Simulation summary

Crystal, Symmetry, Functional, Result
Gd₂MgRhO₆, P2₁/c, r2SCAN meta-GGA, μ_0M 1.31 T; spin polarization of the density of states at the Fermi level 100 %
Ca₃GaAl₃, C2/m, r2SCAN meta-GGA, E_form -0.34 eV/atom
CaAl₂SiO₄(OH)₄, I4₁/a, r2SCAN meta-GGA, "electron DOS effective mass 0.49 m_e; conduction-band effective DOS at 300 K 8.6e+18 cm⁻³; E_CB2 − E_CB1 0.94 eV; valence-band hole effective mass 8.0 m_e; m*_DOS,h 11 m_e; effective valence band density of states (300 K) 9.7e+20 cm⁻³"
HgCd3S4, Pmn21, HSE06 hybrid DFT, computed minimum direct band gap 1.75 eV; computed E_gap with SO coupling 1.74 eV; computed min. direct gap (incl. SOC) 1.74 eV
Cu5Mn2O10, P-1, r2SCAN+U, hole eff. mass (8° from a) 4.5 m_e; hole effective mass at 7° from the normal to the ac plane 10 m_e
PbRu₂O₆, P3̄1m, r2SCAN meta-GGA, volume per atom 13.5 Å3/atom
Ag₆GaSb, P4/mmm, r2SCAN meta-GGA, electronic density of states at the Fermi level N(E_F) 0.29 per eV per atom
SrLaAgS₃, P2₁/m, r2SCAN+rVV10 shifted to the HSE06 gap, computed E_onset − E_g 0.31 eV; direct optical absorption onset E_onset at 10 μm⁻¹ 3.33 eV; 589 nm absorption coefficient due to k-conserving transitions 0.00 per μm; ideal solar cell efficiency for a 0.5 μm thick absorber with direct absorption only 10.8 %